Calculated properties

Q: What does ωB97M-V/SMD//B3LYP-D4 with no outer waters give for aqueous [Co(C3H6NO2)(H2O)4]⁺ (octahedral, quartet, ligand bound by 1 amine N and 1 carboxyl O; ligand, in any protonation state: L-alaninate)?
A: The Co–O(carboxyl) Wiberg bond index is 0.20, the Wiberg index of the cobalt–amine nitrogen bond is 0.22, the smallest WBI between Co and a coordinated water molecule is 0.14 and the largest Wiberg index between cobalt and any aqua ligand is 0.15.

Q: What does ωB97M-V/SMD//B3LYP-D4 with no outer waters give for [Co(C5H10NO2S)(H2O)3]⁺(aq) (octahedral, quartet, ligand bound by 1 amine N, 1 carboxyl O and 1 thioether S; ligand, in any protonation state: L-methioninate)?
A: The Co–O(carboxyl) Wiberg bond index is 0.19, the Wiberg index of the cobalt–amine nitrogen bond is 0.22, the Wiberg bond order from Co to the ligand's thioether S is 0.22, the smallest WBI between Co and a coordinated water molecule is 0.13 and the largest Wiberg index between cobalt and any aqua ligand is 0.15.